DFT results

formula; space group; functional; remark; hole mass (harmonic mean over directions) [m_e]
indium aluminum gallium oxide InAl₂GaO₆; No. 146; PBE+D3; doubtful; 1.716